Formula	System	Theory	Remark	Result
180° ferroelectric domain wall on (110) in tetragonal BaTiO3	at -1% biaxial strain perpendicular to the polar axis	HSE06 on r2SCAN+rVV10 geometries	not checked against measurements	domain wall formation energy (DWE) 19.1 mJ/m²
180° (100) wall between ferroelectric domains of Pca21 orthorhombic ZrO2	with the tetragonal pattern reversed and the polar layers in register, strained across the polar axis by -3% along a and 0% along b	HSE06 on r2SCAN+rVV10 geometries	not checked against measurements	domain wall formation energy (DWE) 218.7 mJ/m²; E_b for moving the whole wall by one step via oxygen crossing the cation plane 33.2 mJ/m²
the 180° domain wall on (010) in polar orthorhombic (Pca21) Hf0.5Zr0.5O2	with the tetragonal pattern kept and the polar layers shifted by half a cell, cations ordered in planes that alternate along c, at +2% biaxial strain across the polar axis	r2SCAN+rVV10	not checked against measurements	domain wall formation energy (DWE) 267.9 mJ/m²; wall-migration barrier for the entire wall advancing one step, each O staying in its own cation tetrahedron 16.4 mJ/m²; intrinsic coercive field for rigid wall motion at 0 K, with O atoms staying within their cation tetrahedra 1.5 MV/cm; difference in polarization between the two sides of the wall, O staying in its cation tetrahedron 92.3 μC cm⁻²; lattice expansion perpendicular to the wall plane 9 pm
Pca21-HfO2 90° domain wall (head-to-tail, (101) plane)	a twin that exchanges a and c, by the operation (c,b,a)	HSE06 on r2SCAN+rVV10 geometries	not checked against measurements	domain wall formation energy (DWE) 439.3 mJ/m²; wall-migration barrier for the entire wall advancing one step, each O staying in its own cation tetrahedron 172.5 mJ/m²
the 180° domain wall on (21-30) in wurtzite GaN	an IDB* with a kink every 2½ cells, whose step moves those kinks, at -4% biaxial strain across the polar axis	LDA on r2SCAN+rVV10 geometries	not checked against measurements	domain wall formation energy (DWE) 499.6 mJ/m²; energy barrier for domain-wall motion by one step, per unit area 306.0 mJ/m²
180° polarization domain wall on (10-10) in wurtzite-structure Ga0.917La0.083N	IDB*-type inversion domain wall (zigzag), one random occupation of a 216-site cell	LDA on r2SCAN+rVV10 geometries	not checked against measurements	domain wall formation energy (DWE) 230 mJ/m²; average activation energy per unit wall area for moving a flat domain wall by one step 537 mJ/m²
the 180° domain wall on (11-20) in wurtzite Al0.500Mg0.250Ti0.250N	the armchair inversion boundary, one random arrangement of 240 sites	PBEsol on r2SCAN+rVV10 geometries	not checked against measurements	domain wall formation energy (DWE) 197 mJ/m²; average activation energy per unit wall area for moving a flat domain wall by one step 140 mJ/m²
180° polarization domain wall on (10-10) in wurtzite-structure BN	IDB* zigzag inversion domain boundary, -4% biaxial strain perpendicular to the c axis	r2SCAN meta-GGA	not checked against measurements	domain wall formation energy (DWE) 955.1 mJ/m²; polarisation difference between the two domains separated by the wall 455.0 μC cm⁻²
the 180° domain wall on (10-10) in wurtzite Al0.750Mg0.167Ta0.083N	the zigzag inversion boundary IDB*, one random arrangement of 216 sites	r2SCAN on r2SCAN+rVV10 geometries	not checked against measurements	domain wall formation energy (DWE) 180 mJ/m²; average activation energy per unit wall area for moving a flat domain wall by one step 329 mJ/m²
180° ferroelectric domain wall on (110) in tetragonal PbTiO3	at -2% biaxial strain perpendicular to the polar axis	r2SCAN+rVV10	not checked against measurements	domain wall formation energy (DWE) 269.1 mJ/m²; energy barrier for domain-wall motion by one step, per unit area 326.5 mJ/m²; polarisation difference between the two domains separated by the wall 228.9 μC cm⁻²; lattice expansion perpendicular to the wall plane 2 pm; largest Bloch-like polar displacement in the wall 0.000 Å
the 180° domain wall on (100) in polar orthorhombic (Pca21) Hf0.75Zr0.25O2	with the tetragonal pattern kept and the polar layers in register, cations ordered with one Zr in each 12-atom cell	r2SCAN meta-GGA	not checked against measurements	domain wall formation energy (DWE) 235.6 mJ/m²; wall-migration barrier for the entire wall advancing one step, each O staying in its own cation tetrahedron 105.4 mJ/m²; difference in polarization between the two sides of the wall, O staying in its cation tetrahedron 104.1 μC cm⁻²
180° polarization domain wall on (11-20) in wurtzite-structure BeO	armchair domain wall between opposite polarities, -2% biaxial strain transverse to the polar axis	HSE06 on r2SCAN+rVV10 geometries	not checked against measurements	domain wall formation energy (DWE) 259.7 mJ/m²; energy barrier for domain-wall motion by one step, per unit area 333.7 mJ/m²
180° polarization domain wall on (11-20) in wurtzite-structure MgTe	armchair inversion domain boundary	r2SCAN meta-GGA	not checked against measurements	domain wall formation energy (DWE) 77.3 mJ/m²; energy barrier for domain-wall motion by one step, per unit area 85.3 mJ/m²; polarisation difference between the two domains separated by the wall 86.9 μC cm⁻²
180° polarization domain wall on (11-20) in wurtzite-structure CuI	armchair domain wall between opposite polarities, +3% biaxial strain transverse to the polar axis	DFT (PBEsol)	not checked against measurements	domain wall formation energy (DWE) 42.4 mJ/m²; energy barrier for domain-wall motion by one step, per unit area 66.3 mJ/m²; polarisation difference between the two domains separated by the wall 50.2 μC cm⁻²
180° polarization domain wall on (10-10) in wurtzite-structure Al0.750Ga0.250N	IDB*-type inversion domain wall (zigzag), one random occupation of a 216-site cell	HSE06 on r2SCAN+rVV10 geometries	not checked against measurements	domain wall formation energy (DWE) 270 mJ/m²; average activation energy per unit wall area for moving a flat domain wall by one step 560 mJ/m²
180° polarization domain wall on (10-10) in wurtzite-structure Al0.833Y0.167N	IDB*-type inversion domain wall (zigzag), one random occupation of a 216-site cell	PBEsol on r2SCAN+rVV10 geometries	not checked against measurements	domain wall formation energy (DWE) 176 mJ/m²; average activation energy per unit wall area for moving a flat domain wall by one step 444 mJ/m²